r²SCAN gives monoclinic Ag1 F7 K3 (No. 8) a magnetisation μ0M of 0.063 T.
r²SCAN gives monoclinic As1 Mn1 Se1 (No. 14) a magnetisation μ0M of 0.74 T and a P(EF) of 100 %.